Calculated properties

Task: estimate the PET-OMat-S (machine-learned potential) result for Ce₄Cu₃In₂Pt (Amm2).
Answer: transverse wave speed cT in a polycrystalline solid 1.745 km s⁻¹ and Debye temperature (elastic) 205.4 K

Task: estimate the PET-OMAD-S (machine-learned potential) result for Ta₃W₅ (R32).
Answer: transverse wave speed cT in a polycrystalline solid 2.410 km s⁻¹ and Debye temperature (elastic) 314.8 K

Task: estimate the PET-OMAD-S (machine-learned potential) result for AsCa₃Hg₂P₃ (Cm).
Answer: transverse wave speed cT in a polycrystalline solid 2.279 km s⁻¹ and Debye temperature (elastic) 270.1 K

Q: What does PET-OMat-S (machine-learned potential) give for BaSrMg10Ni4 (C2/m)?
A: The transverse wave speed cT in a polycrystalline solid is 2.479 km s⁻¹ and the Debye temperature (elastic) is 292.6 K.

Q: What does PET-MAD-S 1.6 (machine-learned potential) give for Cu2Pd4AuSn (Amm2)?
A: The transverse wave speed cT in a polycrystalline solid is 1.727 km s⁻¹ and the Debye temperature (elastic) is 234.7 K.

Task: estimate the r²SCAN result for Sr6AsP2At3 (C2/m).
Answer: transverse wave speed cT in a polycrystalline solid 1.954 km s⁻¹ and Debye temperature (elastic) 194.4 K

Q: What does r²SCAN give for Al₆FeY₂ (Fm-3m) (remark: doubtful)?
A: The transverse wave speed cT in a polycrystalline solid is 2.994 km s⁻¹ and the Debye temperature (elastic) is 377.4 K.

Q: What does PET-OMat-S (machine-learned potential) give for AlAuGaMnRh₂Ti₂ (I2₁2₁2₁)?
A: The transverse wave speed cT in a polycrystalline solid is 2.617 km s⁻¹ and the Debye temperature (elastic) is 358.9 K.

Task: estimate the PBEsol result for AsIn₃P₂ (C2).
Answer: transverse wave speed cT in a polycrystalline solid 2.445 km s⁻¹ and Debye temperature (elastic) 273.2 K

Q: What does PET-OMAD-S (machine-learned potential) give for AgAu₂Pd₄ (C2/c)?
A: The transverse wave speed cT in a polycrystalline solid is 1.779 km s⁻¹ and the Debye temperature (elastic) is 239.9 K.

Q: What does PET-MAD-S 1.6 (machine-learned potential) give for As₃Cd₄Na₄P (P-43m)?
A: The transverse wave speed cT in a polycrystalline solid is 2.378 km s⁻¹ and the Debye temperature (elastic) is 277.4 K.

Task: estimate the MACE-MPA-0 (machine-learned potential) result for CoHf₈RhRu₂ (I4/mmm).
Answer: transverse wave speed cT in a polycrystalline solid 2.032 km s⁻¹ and Debye temperature (elastic) 256.8 K

Q: What does MACE-MPA-0 (machine-learned potential) give for Mg2Zn4SeS4Te (Cm)?
A: The transverse wave speed cT in a polycrystalline solid is 2.396 km s⁻¹ and the Debye temperature (elastic) is 279.6 K.

Task: estimate the PET-OMat-S (machine-learned potential) result for Sc8MnFeAl6 (I4/mmm).
Answer: transverse wave speed cT in a polycrystalline solid 3.541 km s⁻¹ and Debye temperature (elastic) 444.4 K

Q: What does r²SCAN give for Co₃Pt₃Ti₂ (R-3m) (remark: doubtful)?
A: The transverse wave speed cT in a polycrystalline solid is 3.001 km s⁻¹ and the Debye temperature (elastic) is 416.7 K.

Q: What does MACE-MPA-0 (machine-learned potential) give for GeRu₁₆Si (C2/m)?
A: The transverse wave speed cT in a polycrystalline solid is 3.350 km s⁻¹ and the Debye temperature (elastic) is 461.9 K.

Task: estimate the r²SCAN result for Hf2Ta4SiGe3 (Amm2).
Answer: transverse wave speed cT in a polycrystalline solid 2.968 km s⁻¹ and Debye temperature (elastic) 382.3 K

Task: estimate the PET-OMat-S (machine-learned potential) result for Mo8Rh4AlNi3 (I4/mmm).
Answer: transverse wave speed cT in a polycrystalline solid 3.137 km s⁻¹ and Debye temperature (elastic) 430.9 K

Q: What does MACE-MPA-0 (machine-learned potential) give for Ag₂LiPt₉ (P-3m1)?
A: The transverse wave speed cT in a polycrystalline solid is 1.879 km s⁻¹ and the Debye temperature (elastic) is 252.4 K.

Q: What does PET-OMat-S+D3(BJ) (machine-learned potential) give for Ba2Pd2SeS3 (Pm)?
A: The transverse wave speed cT in a polycrystalline solid is 1.958 km s⁻¹ and the Debye temperature (elastic) is 220.3 K.

Task: estimate the r²SCAN result for AuCuPd₇ (Cm).
Answer: transverse wave speed cT in a polycrystalline solid 1.925 km s⁻¹ and Debye temperature (elastic) 263.2 K

Task: estimate the GAM result for Bi₃In₃Se₄Te₂ (P1).
Answer: transverse wave speed cT in a polycrystalline solid 0.875 km s⁻¹ and Debye temperature (elastic) 88.04 K

Q: What does r²SCAN give for Cd₂HgMg₂SeTe₄ (Cm)?
A: The transverse wave speed cT in a polycrystalline solid is 1.622 km s⁻¹ and the Debye temperature (elastic) is 168.6 K.

Q: What does PBEsol give for Cl₆Li₂MnPb (R-3)?
A: The transverse wave speed cT in a polycrystalline solid is 1.971 km s⁻¹ and the Debye temperature (elastic) is 229.4 K.

Q: What does MACE-MPA-0 (machine-learned potential) give for Ba₂S₃SeZn₂ (Pm)?
A: The transverse wave speed cT in a polycrystalline solid is 1.729 km s⁻¹ and the Debye temperature (elastic) is 177.1 K.

Q: What does PET-MAD-S 1.6 (machine-learned potential) give for ZnCd3Ge2Pb2As8 (C2)?
A: The transverse wave speed cT in a polycrystalline solid is 2.042 km s⁻¹ and the Debye temperature (elastic) is 227.3 K.

Q: What does PET-OMat-S (machine-learned potential) give for GeNi₂Si₃Y₄ (Cm)?
A: The transverse wave speed cT in a polycrystalline solid is 3.277 km s⁻¹ and the Debye temperature (elastic) is 403.9 K.

Task: estimate the SevenNet-l3i5 (machine-learned potential) result for As₃BiLa₆Sb₂ (C2/m).
Answer: transverse wave speed cT in a polycrystalline solid 2.070 km s⁻¹ and Debye temperature (elastic) 214.7 K

Q: What does PET-OMat-S (machine-learned potential) give for AlCu₄InS₆ (Cm)?
A: The transverse wave speed cT in a polycrystalline solid is 2.350 km s⁻¹ and the Debye temperature (elastic) is 293.2 K.

Q: What does EAM (force field) give for Cu₈PtTi₂ (C2/m)?
A: The transverse wave speed cT in a polycrystalline solid is 1.744 km s⁻¹ and the Debye temperature (elastic) is 250.4 K.

Q: What does EAM (force field) give for Ni₅PdPt₂ (Cmmm)?
A: The transverse wave speed cT in a polycrystalline solid is 2.042 km s⁻¹ and the Debye temperature (elastic) is 298.4 K.

Task: estimate the PET-OMat-S (machine-learned potential) result for FeMg₄Nb₄Ni₄Ru₃ (P-43m).
Answer: transverse wave speed cT in a polycrystalline solid 2.485 km s⁻¹ and Debye temperature (elastic) 340.3 K